DFT results

Sc at the Pb position (Sc_Pb) in scrutinyite (PbO₂) (1 in 8) was studied in GGA-PBEsol, where its net spin moment of the cell equals 1.001 μB and its largest spin moment on one atom equals 0.345 μB.
Y3ScIn4N8 (space group Cm) was studied in MS-B86bl, where its computed widest gap near the Fermi level equals 1.167 eV and its computed gap between filled and empty levels equals 1.167 eV.
Within HSE06@PBE, a 2D sheet of stibnite (Sb₂S₃) (2 layers) is found to have an ionization energy of 5.84 eV.
Within r²SCAN, P at the O position (P_O) (next to 1 W) in WBi₆O₁₂ (space group No. 148) (1 in 24) is found to have a net spin moment of the cell of 1 μB and a largest spin moment on one atom of 0.483 μB.
KRbBrI (space group No. 123) was studied in GGA-PBEsol, where its formation energy equals -1.73 eV/atom.
Within LDA, Cd2HgZnS4 (space group P-4m2) is found to have a computed widest gap near the Fermi level of 0.476 eV and a computed gap between filled and empty levels of 0.476 eV.
LaAuO (space group P4/nmm) was studied in r²SCAN, where its volume equals 20.7 Å³/atom.
When Ir (phase not stated) is measured, the work function is 5.4 eV (value at 0 K, vacuum thermionic emission). The (0001) surface of Ir (space group No. 194) (4.4 Å film) was studied in r²SCAN, where its work function equals 5.48 eV.
Within r2SCAN+D3(BJ)-ATM, Zr6PtPd (space group I4/mmm) (remark: doubtful: it includes the strain energy of another functional's geometry) is found to have a formation energy of -0.48 eV/atom.
Within HISS, a neutral Cu-site vacancy (V_Cu) in Ga₂Cu₂ScCa (space group No. 164) (36-atom cell) is found to have a density of states within about 0.4 eV of the Fermi level of 0.354 states/eV per atom.
Within LDA, Al at the Ge position (Al_Ge) in Ga₂Na₂GeSe₆ (space group No. 43) (1 in 4) (remark: doubtful: the moment doesn't fit the electron count, so bands are partly filled on this k-mesh) is found to have a net spin moment of the cell of 0.679 μB and a largest spin moment on one atom of 0.059 μB.
The (100) surface of ZrCoSi (space group Pnma) (9.6 Å film) was studied in GGA-PBEsol, where its computed band gap equals 0.00 eV.
WBaO₄ (space group No. 11) was studied in HSE06, where its computed smallest direct gap equals 3.845 eV.
Within GGA-PBEsol, a neutral Al-site vacancy (V_Al) (next to 10 Al and 2 Cr) in Al₈Cr (space group No. 139) (27-atom cell, Cr-rich) is found to have a formation energy of 0.70 eV.
P at the Te position (P_Te) (site 3 of 3) in MgTe (space group No. 160) (1 in 12) was studied in GGA-PBEsol (remark: doubtful), where its net spin moment of the cell equals 0.371 μB and its largest spin moment on one atom equals 0.095 μB.
Mn at the Rh position (Mn_Rh) in Al₃RhRu₂ (space group No. 123) (1 in 4) was studied in r²SCAN, where its density of states within about 0.4 eV of the Fermi level equals 0.502 states/eV per atom, its spin polarisation near the Fermi level equals -7.72 %, its net spin moment of the cell equals 3.881 μB and its largest spin moment on one atom equals 3.662 μB.
Within GGA-PBEsol, a neutral Ni-site vacancy (V_Ni) (10-fold site) in Sn₂Ni₈Sb (space group No. 71) (33-atom cell, from the pure elements) is found to have a formation energy of 0.56 eV.
Al₅CoTa (space group No. 123) was studied in LDA, where its density of states within about 0.4 eV of the Fermi level equals 0.486 states/eV per atom.
A neutral B interstitial in ScPt6Al (space group P4/mmm) (32-atom cell, from the pure elements) was studied in r2SCAN+SOC (remark: doubtful: it includes the strain energy of another functional's geometry), where its formation energy equals -0.16 eV.
Within SevenNet-0 (machine-learned potential), Pd2AuCu4 (space group Cmcm) (remark: doubtful: it relaxed to a cell whose proportions differ from the given one's by over 8%) is found to have a volume of 13.8 Å³/atom.
Ba at the La position (Ba_La) (site 1 of 2) in SnZnLa (space group No. 194) (1 in 12) was studied in r²SCAN, where its density of states within about 0.4 eV of the Fermi level equals 0.188 states/eV per atom.
Within optB88-vdW, a neutral Ir interstitial in YIr6Ge3Si (space group P-6m2) (33-atom cell, from the pure elements) (remark: doubtful: it includes the strain energy of another functional's geometry) is found to have a formation energy of 4.70 eV.
A neutral In-site vacancy (V_In) in AlInLi₂Se₄ (space group No. 121) (40-atom cell) was studied in r²SCAN, where its computed widest gap near the Fermi level equals 0.931 eV and its computed gap between filled and empty levels equals 0.528 eV.
Within GGA-PBEsol, Cu3Ag2Cd (space group Cmmm) is found to have a volume of 14.5 Å³/atom.